Computed values

Crystal & Space group & Case & Theory & Result \\
\hline
LiSrCuF₆ & No. 149 & - & HSE06 & softest optical mode frequency at q = 0 (negative if unstable) 95.62 1/cm \\
Nb₅Pb & No. 65 & - & HSE06 & softest optical mode frequency at q = 0 (negative if unstable) 88.23 1/cm \\
Sb₂Al₃P₅ & No. 119 & pressure: 3 GPa & HISS & softest optical mode frequency at q = 0 (negative if unstable) -162.9 1/cm \\
PdRuF₆ & No. 148 & +0.5% biaxial strain parallel to (0001) & PBEsol & softest optical mode frequency at q = 0 (negative if unstable) 131.1 1/cm \\
Hf₃S₅Te & No. 157 & - & r2SCAN+rVV10 & softest optical mode frequency at q = 0 (negative if unstable) 58.38 1/cm \\
Y₂Sc₂O & No. 123 & - & PBEsol & softest optical mode frequency at q = 0 (negative if unstable) 128.6 1/cm; ρph(300 K) in the ab plane 46.71 uOhm cm; phonon-limited resistivity along the c axis at 300 K 40.58 uOhm cm; electron-phonon coupling constant λ 0.473; electron mean free path at 300 K 3.154 nm \\
MgO & P3m1 & - & r2SCAN & softest optical mode frequency at q = 0 (negative if unstable) 87.97 1/cm \\
CaMgVI6 & P312 & +1% biaxial strain in the (0001) plane & HSE06+D3 & softest optical mode frequency at q = 0 (negative if unstable) 45.04 1/cm \\
ZrNi₅ & No. 65 & +1.6% uniaxial deformation along [010] & PET-OMAD-S (machine-learned potential) & softest optical mode frequency at q = 0 (negative if unstable) 137.8 1/cm \\
MgZnHg₂S₄ & No. 8 & - & PBEsol & softest optical mode frequency at q = 0 (negative if unstable) 24.96 1/cm \\
Ti₃Ta₂NbFe₃Ru₃ & No. 35 & - & r2SCAN & softest optical mode frequency at q = 0 (negative if unstable) 114.3 1/cm \\
MoSi2-type Au2Al & I4/mmm & -1% biaxial strain in the (001) plane & LDA & softest optical mode frequency at q = 0 (negative if unstable) 102.7 1/cm \\